First-principles data

formula & theory & remark & result \\
\hline
Al(CH$_3$)$_3$* + IrF$_6$* → Al(CH$_3$)$_3$F* + IrF$_5$* on IrAl(110) (Al/Ir termination) & harmonic transition-state theory on rev-vdW-DF2 & this method missed its lab check on barriers; a bond is so stretched that an adsorbate may be little more than its pieces; the surface itself rearranges; the barrier may be far too high, as the path may not begin at the reactant's lowest pose; only an estimate, as no saddle converged & log10 of the forward rate constant in s⁻¹ (200 °C, per site at unit coverages) 4.1; log10 of the forward rate constant in s⁻¹ (300 °C, per site at unit coverages) 5.4; log10 of the forward rate constant in s⁻¹ (400 °C, per site at unit coverages) 6.3 \\
decomposition of surface-bound Ti(CH$_2$) to Ti* and CH$_2$* on N/Ti-terminated TiN (100) & harmonic transition-state theory on rev-vdW-DF2 & this method missed its lab check on barriers & log10 of the forward rate constant in s⁻¹ (200 °C) -8.3; log10 of the forward rate constant in s⁻¹ (300 °C) -4.8; log10 of the forward rate constant in s⁻¹ (400 °C) -2.5; log10 of the backward rate constant in s⁻¹ (300 °C, per site at unit coverages) 10.6 \\
reaction of adsorbed RhCl(PF3)2 with adsorbed SiH3 to form adsorbed Rh(PF3)2 and SiH3Cl on silicon-terminated RhSi(011) (MnP-type structure with b < a < c) & harmonic transition-state theory on rev-vdW-DF2 & this method missed its lab check on barriers & log10 of the forward rate constant in s⁻¹ (200 °C, per site at unit coverages) 3.3; log10 of the forward rate constant in s⁻¹ (300 °C, per site at unit coverages) 5.0; log10 of the forward rate constant in s⁻¹ (400 °C, per site at unit coverages) 6.2; log10 of the backward rate constant in s⁻¹ (300 °C, per site at unit coverages) 9.6 \\
reaction HF* → F* + H* on Si/Ti-terminated C54-TiSi2(131) (axes a < b < c) & harmonic transition-state theory on optB88-vdW//rev-vdW-DF2 & the same calculation in rev-vdW-DF2 missed its lab check on barriers & log10 of the forward rate constant in s⁻¹ (200 °C) 13.0; log10 of the forward rate constant in s⁻¹ (300 °C) 13.0; log10 of the forward rate constant in s⁻¹ (400 °C) 13.0; log10 of the backward rate constant in s⁻¹ (300 °C, per site at unit coverages) -0.3; log10 of the reaction probability per collision from the gas (300 °C) 0.0 \\
surface reaction HCl* + O* → OH* + Cl* on the Al/Rh-terminated RhAl(110) surface & harmonic transition-state theory on RPBE//rev-vdW-DF2 & no saddle, as the path falls straight to the products & log10 of the forward rate constant in s⁻¹ (200 °C, per site at unit coverages) 12.1; log10 of the forward rate constant in s⁻¹ (300 °C, per site at unit coverages) 12.0; log10 of the forward rate constant in s⁻¹ (400 °C, per site at unit coverages) 11.9; log10 of the backward rate constant in s⁻¹ (300 °C, per site at unit coverages) 6.7 \\
the reaction CoH(PF3)* → Co(PF3)* + H* on Co(0001) & harmonic transition-state theory on RPBE//rev-vdW-DF2 & a ligand is bound by another atom than usual & log10 of the forward rate constant in s⁻¹ (200 °C) 12.4; log10 of the forward rate constant in s⁻¹ (300 °C) 12.5; log10 of the forward rate constant in s⁻¹ (400 °C) 12.7 \\
reaction Ru(C2H5)Cp(CO)* → Ru(C2H5)(Cp)* + CO* on Ru(10-11) & harmonic transition-state theory on rev-vdW-DF2 & this method missed its lab check on barriers; a bond is so stretched that an adsorbate may be little more than its pieces; the barrier may be far too high, as the path may not begin at the reactant's lowest pose; the path may not begin at the reactant's pose & log10 of the forward rate constant in s⁻¹ (200 °C) 3.3; log10 of the forward rate constant in s⁻¹ (300 °C) 4.9; log10 of the forward rate constant in s⁻¹ (400 °C) 6.0 \\
reaction between surface-bound Al(CH$_3$) and H that leaves Al and CH$_4$ adsorbed on the (321) plane of molybdenum & harmonic transition-state theory on rev-vdW-DF2 & this method missed its lab check on barriers; a lower path, on which other bonds change too, may exist & log10 of the forward rate constant in s⁻¹ (200 °C, per site at unit coverages) -5.7; log10 of the forward rate constant in s⁻¹ (300 °C, per site at unit coverages) -2.2; log10 of the forward rate constant in s⁻¹ (400 °C, per site at unit coverages) 0.2; log10 of the backward rate constant in s⁻¹ (300 °C, per site at unit coverages) 1.0 \\